Calculated properties

hydroxylated α-cristobalite SiO<sub>2</sub>(101) (4.9 OH/nm², single silanols), etch step (*O)2SnF2 + HF(g) → (*O)SnF3···*OH (HF adding across the Sn-O back bond; once the site has reacted with 1 HF; Sn in place of the reacting Si atom; the site also has a dative bond to *OH), simulation cell of 1.63 nm² by r2SCAN+rVV10 => slab HOMO energy vs. vacuum before the reaction step -8.36 eV, slab LUMO energy vs. vacuum before the reaction step -3.52 eV, difference in outward supercell dipole between the transition state and the starting surface (TS minus surface) -0.13 e Å
Si(100)-(2×1), with one F on each dimer atom, etch step F2(g) → F (on a further Si) + F (on the site's neighbour Si and the site's own Si), with the surface's Si-Si (the named bond) parted (the first reaction of F2 near the Si-Si back bond of (*Ge)(*Si)(*SiF)SiF; Ge in place of one of the site's Si neighbours), 1.18 nm² cell by r2SCAN+rVV10 (remark: its k-points omit Γ, so the gap may be too wide) => slab HOMO energy vs. vacuum before the reaction step -6.74 eV, slab LUMO energy vs. vacuum before the reaction step -5.31 eV